First-principles data

- TaVMo2B4 (Amm2): r2SCAN per-atom electron population of the occupied B(2p) states 2.5, centroid of the occupied B 2p PDOS (E_F = 0) -5.16 eV
- BaPdZn3 intermetallic (Cmcm): r2SCAN real part of the relative permittivity at 633 nm -8.3, dielectric loss factor ε″ at 633 nm wavelength 18
- MoNiP2 (P63/mmc): r2SCAN interband ε_2 at 3 eV 16, interband ε_2 at 5 eV 12
- PaPd6Tl intermetallic (P4/mmm): r2SCAN reflectivity (450 nm) 56 %, reflectivity (550 nm) 57 %, reflectivity (633 nm) 57 %, reflectivity (650 nm) 57 %
- C18H30Br2N6O8 (P-1): r2SCAN+rVV10 shifted to the HSE06 gap energy at which direct absorption first reaches 1 per micrometre 2.95 eV, calculated absorption edge offset above E_g 0.00 eV, energy at which direct absorption first reaches 10 per micrometre 3.02 eV, optical absorption coefficient for vertical transitions at a wavelength of 589 nm 0.00 per μm, theoretical maximum power conversion efficiency of a 0.5 μm thick solar cell from direct absorption 5.0 %
- rubidium aluminum oxide Rb3AlO3 (C2/m): r2SCAN mean Bader charge on rubidium atoms 0.82 e, mean Bader charge on aluminum atoms 2.52 e, mean Bader charge on oxygen atoms -1.66 e
- scandium aluminum oxide Sc3AlO (Pm-3m): r2SCAN real part of the relative permittivity at 633 nm 2.0, dielectric loss factor ε″ at 633 nm wavelength 27
- lanthanum platinum silicide LaPtSi (I41md): r2SCAN free-carrier plasma energy without interband screening 3.04 eV, unscreened plasma energy (minimum over polarisation directions) 2.66 eV, lowest-energy plasmon 13.78 eV, Q_LSP (−ε′/ε″) at 633 nm 0.28, α_s (opaque sample) 48 %, luminous transmittance of a 10 nm thick film 44 %
- Ca3Mg2Al9 intermetallic (Immm): r2SCAN E_f -0.2 eV atom⁻¹
- zinc iridium fluoride ZnIrF6 (P-31c): r2SCAN V_zz at the Zn nucleus -1.43 ×10²¹ V/m², η_Q(Zn) 0.00, magnitude of the Zn quadrupole coupling constant 4.23 MHz, highest Zn NQR frequency 1.27 MHz, V_zz at the F nucleus 18.2 ×10²¹ V/m², η_Q(F) 0.12
- rubidium sodium manganese chloride Rb3NaMnCl6 (R-3m): r2SCAN+U+rVV10 magnitude of the Na quadrupole coupling constant 0.897 MHz, highest Na NQR frequency 0.448 MHz, V_zz at the Mn nucleus -0.53 ×10²¹ V/m², η_Q(Mn) 0.00, magnitude of the Mn quadrupole coupling constant 4.26 MHz, highest Mn NQR frequency 1.28 MHz
- HfP2S6 (Fdd2): HSE06 calculated band gap E_g 3.2 eV
- Cs3PrNd2Te6 (C2/m): r2SCAN+rVV10 electron m* (∥ b) 0.42 mₑ, conduction-band effective mass along a 0.42 mₑ, electron effective mass perpendicular to the ab plane 0.64 mₑ
- Cu13Ge3MoS16 (P-43n): r2SCAN E_f -0.5 eV atom⁻¹
- C16H14O4S2 (P-1): r2SCAN+rVV10 shifted to the HSE06 gap long-wavelength index of refraction 1.84, ε_∞ 3.39, n at 589 nm 1.91, zero-frequency electronic birefringence Δn(0) 0.275, birefringence value (Δn) at λ = 589 nm 0.320, ν_d 16
- Ba2HfTe4 (P21/m): r2SCAN+rVV10 dE_g/dP -126 meV/GPa, calculated band gap volume deformation potential 3.08 eV, calculated volume deformation potential of the minimum direct band gap 3.06 eV, hydrostatic bulk modulus 24.5 GPa